Simulation summary

amorphous HfO2 with 6.7 OH per nm², tetrakis(dimethylamido)hafnium adsorbed on a full inhibitor layer of ethanethiol (bound by EtSH + OH* → C2H5S* + H2O; 3.3 per nm²), 1.19 nm² cell by ωB97M-V//r2SCAN+rVV10 (remark: not checked against measurements; one patch of a glass that a learned potential made) -> E<sub>ads</sub> of the molecule (negative = bound) -1.00 eV
bare platinum(111), tetrakis(tert-butoxo)hafnium adsorbed, supercell area of 1.67 nm² by rev-vdW-DF2//r2SCAN+rVV10 (remark: this method missed its lab check on desorption; its electronic state is in doubt) -> E<sub>ads</sub> of the molecule (negative = bound) -1.93 eV
amorphous Si3N4 with 4.3 NH2 and 4.3 NH per nm², (1,3-cyclohexadiene)(p-cymene)ruthenium adsorbed on a full inhibitor layer of acetic acid (bound by AcOH + NH2* → C2H3O2* + NH3; 4.3 per nm²), less one molecule per cell,, 1.16 nm² cell by rev-vdW-DF2//r2SCAN+rVV10 (remark: not checked against measurements; one patch of a glass that a learned potential made; the slab has a lower form) -> E<sub>ads</sub> of the molecule (negative = bound) -0.88 eV
methylated amorphous SiO<sub>2</sub> with 2.8 Si-CH<sub>3</sub>/nm² and 1.4 OH/nm² (model of SiOCH), tricarbonyl(trimethylenemethane)ruthenium adsorbed on a full inhibitor layer of butanoic acid (bound by nPrCOOH + OH* → C4H7O2* + H2O; 0.7 per nm²), supercell area of 1.45 nm² by rev-vdW-DF2//r2SCAN+rVV10 (remark: not checked against measurements; one patch of a glass that a learned potential made; the slab may have a lower form) -> E<sub>ads</sub> of the molecule (negative = bound) -0.48 eV
H/Si(110) (1 H on each first-layer Si), MoO2Cl2 adsorbed, supercell area of 1.25 nm² by HSE06-D3(BJ)//r2SCAN+rVV10 (remark: not checked against measurements) -> E<sub>ads</sub> of the molecule (negative = bound) -0.51 eV
clean TiN(100), RuO4 adsorbed on a full inhibitor layer of pyridine (bound by pyridine → C5H4N* + ½ H2; 4.5 per nm²), less one molecule per cell,, supercell area of 1.78 nm² by optB88-vdW//r2SCAN+rVV10 (remark: not checked against measurements; its electronic state is in doubt) -> E<sub>ads</sub> of the molecule (negative = bound) -5.03 eV
a-Ta<sub>2</sub>O<sub>5</sub> (4.7 OH/nm²), tricarbonyl(trimethylenemethane)ruthenium adsorbed on a full inhibitor layer of butanethiol (bound by BuSH + OH* → C4H9S* + H2O; 3.1 per nm²), less one molecule per cell,, supercell area of 1.27 nm² by HSE06-D3(BJ)//r2SCAN+rVV10 (remark: not checked against measurements; one patch of a glass that a learned potential made; the slab has a lower form) -> E<sub>ads</sub> of the molecule (negative = bound) -1.09 eV
bare copper(111), tricarbonyl(trimethylenemethane)ruthenium adsorbed on a full inhibitor layer of benzenethiol (bound by PhSH → C6H5S* + ½ H2; 5.4 per nm²), supercell area of 1.48 nm² by optB88-vdW//r2SCAN+rVV10 (remark: not checked against measurements) -> E<sub>ads</sub> of the molecule (negative = bound) -0.55 eV